First-principles data

| Formula | Case | Functional | Remark | Result |
|---|---|---|---|---|
| gas-phase ligand exchange between AlH₂F and BH₃ to form AlH₃ and BH₂F | - | ωB97X-D3(BJ) | - | ΔSr(T = 298 K, P = 1 bar) 0.6 J/(mol K); ΔZPVE from reactants to products -1.3 kJ/mol |
| the gas-phase protolysis WO2Cl2 + H2O2 → WO2(OOH)Cl + HCl | - | ωB97X-D3(BJ) | - | ΔSr(T = 298 K, P = 1 bar) -16.3 J/(mol K); ΔZPVE from reactants to products -8.9 kJ/mol |
| gas-phase ligand exchange between PtCl₂(CO)₂ and In(CH₃)₃ to form Pt(CH₃)Cl(CO)₂ and In(CH₃)₂Cl | - | ωB97X-D3(BJ) | - | ΔSr(T = 298 K, P = 1 bar) -0.7 J/(mol K); ΔZPVE from reactants to products 5.4 kJ/mol |
| gas-phase ligand exchange Pt(CH3)3Cp + Si2H6 → PtH(CH3)2Cp + CH3SiH2SiH3 | - | ωB97X-D3(BJ) | - | ΔSr(T = 298 K, P = 1 bar) 16.7 J/(mol K); ΔZPVE from reactants to products 2.8 kJ/mol |
| vapor-phase conversion of SiCl(CH₃)₃ and NH₂ into SiCl(CH₂)(CH₃)₂ and NH₃ by an abstraction mechanism | - | ωB97X-D3(BJ) | - | ΔSr(T = 298 K, P = 1 bar) 15.6 J/(mol K); ΔZPVE from reactants to products 4.2 kJ/mol |
| gas-phase ligand exchange Ni(acac)2 + AlI3 → Ni(acac)I + Al(acac)I2 | acac: acetylacetonate | ωB97X-D3(BJ) | a ground state's spin is unsure | ΔSr(T = 298 K, P = 1 bar) 3.6 J/(mol K); ΔZPVE from reactants to products 2.5 kJ/mol |
| gas-phase reaction HfF₄ + HBr → HfBrF₃ + HF | - | ωB97X-D3(BJ) | - | ΔSr(T = 298 K, P = 1 bar) 8.1 J/(mol K); ΔZPVE from reactants to products 5.4 kJ/mol |
| the gas-phase ligand exchange ScCp2Cl + Al(CH3)3 → Sc(CH3)CpCl + Al(CH3)2Cp | - | ωB97X-D3(BJ) | - | ΔSr(T = 298 K, P = 1 bar) 20.4 J/(mol K); ΔZPVE from reactants to products -4.9 kJ/mol |
| gas-phase reaction of RhCl(PF₃)₂ with (CH₃)₃CNH₂ to form Rh((CH₃)₃CNH)(PF₃)₂ by proton transfer and HCl elimination | - | ωB97X-D3(BJ) | - | ΔSr(T = 298 K, P = 1 bar) -32.3 J/(mol K); ΔZPVE from reactants to products -12.8 kJ/mol |
| gas-phase protolysis RuCp2 + CH3C(O)OH → Ru(CH3C(O)O)Cp + CpH | - | ωB97X-D3(BJ) | - | ΔSr(T = 298 K, P = 1 bar) 53.4 J/(mol K); ΔZPVE from reactants to products -7.5 kJ/mol |
| gas-phase silylation Cu(hfac)(cod) + SiH4 → Cu(SiH3)(cod) + Hhfac | Hhfac: hexafluoroacetylacetone (enol), cod: 1,5-cyclooctadiene, hfac: hexafluoroacetylacetonate | ωB97X-D3(BJ) | - | ΔSr(T = 298 K, P = 1 bar) 74.9 J/(mol K); ΔZPVE from reactants to products 6.8 kJ/mol |
| the gas-phase abstraction ScBr3 + GeH3 → ScBr2 + GeH3Br | - | ωB97X-D3(BJ) | - | ΔSr(T = 298 K, P = 1 bar) -3.7 J/(mol K); ΔZPVE from reactants to products 7.5 kJ/mol |
| gas-phase reaction SiCl3(CH2CH2CH3) + SiF(OSiH3)3 → SiFCl2(CH2CH2CH3) + SiCl(OSiH3)3 | second reactant: a molecular model of a fluoride; surface modeled: silica | ωB97X-D3(BJ) | - | ΔSr(T = 298 K, P = 1 bar) 15.9 J/(mol K) |
| the gas-phase protolysis InCl3 + (CH3)2NNH2 → In(CH3N(CH3)NH)Cl2 + HCl | - | ωB97X-D3(BJ) | - | ΔSr(T = 298 K, P = 1 bar) -16.2 J/(mol K); ΔZPVE from reactants to products -13.8 kJ/mol |
| gas-phase protolysis Cu(dmap)2 + HI → Cu(dmap)I + Hdmap | Hdmap: 1-dimethylamino-2-propanol, dmap: 1-dimethylamino-2-propoxide | ωB97X-D3(BJ) | - | ΔSr(T = 298 K, P = 1 bar) 67.6 J/(mol K); ΔZPVE from reactants to products 13.6 kJ/mol |
| the gas-phase protolysis NbCp(CO)4 + N2H4 → Nb(NH2NH)(CO)4 + CpH | - | ωB97X-D3(BJ) | - | ΔSr(T = 298 K, P = 1 bar) 19.4 J/(mol K); ΔZPVE from reactants to products -5.2 kJ/mol |
| gas-phase reaction LaCp2(NEtMe) → LaCp2 + NEtMe | - | PBE0-D3(BJ) | not checked against measurements | reaction entropy change at 298 K, 1 bar 200 J/(mol K) |
| vapor-phase conversion of Ga(CH₃)₃ and CF₃ into Ga(CH₂)(CH₃)₂ and CHF₃ by an abstraction mechanism | - | ωB97X-D3(BJ) | - | ΔSr(T = 298 K, P = 1 bar) 2.2 J/(mol K); ΔZPVE from reactants to products 1.6 kJ/mol |
| gas-phase reaction GaClF₂ + HCl → GaCl₂F + HF | - | ωB97X-D3(BJ) | - | ΔSr(T = 298 K, P = 1 bar) -2.7 J/(mol K); ΔZPVE from reactants to products 4.5 kJ/mol |
| gas-phase protolysis Si(CH3)3(N(CH3)2) + CH3C(O)OH → Si(CH3)3(OC(CH3)(O)) + HN(CH3)2 | - | ωB97X-D3(BJ) | - | ΔSr(T = 298 K, P = 1 bar) -4.1 J/(mol K); ΔZPVE from reactants to products 1.3 kJ/mol |
| gas-phase ligand exchange between IrHF₅ and SiH₄ to form IrH₂F₄ and SiH₃F | - | ωB97X-D3(BJ) | a species has a lower, rearranged form | ΔSr(T = 298 K, P = 1 bar) 16.1 J/(mol K); ΔZPVE from reactants to products 4.2 kJ/mol |
| gas-phase insertion reaction of SiF₂ with IrH(CO)₄ giving Ir(SiHF₂)(CO)₄ | - | ωB97X-D3(BJ) | - | ΔSr(T = 298 K, P = 1 bar) -164.9 J/(mol K); ΔZPVE from reactants to products 7.8 kJ/mol |
| the gas-phase protolysis RhF5I + HI → RhF4I2 + HF | - | ωB97X-D3(BJ) | spin-contaminated; a ground state's spin is unsure; a species has a lower, rearranged form | ΔSr(T = 298 K, P = 1 bar) 3.2 J/(mol K); ΔZPVE from reactants to products 3.5 kJ/mol |
| gas-phase ligand exchange between IrCl₃ and SiH₂I₂ to form IrCl₂I and SiH₂ClI | - | ωB97X-D3(BJ) | - | ΔSr(T = 298 K, P = 1 bar) 3.4 J/(mol K); ΔZPVE from reactants to products 0.9 kJ/mol |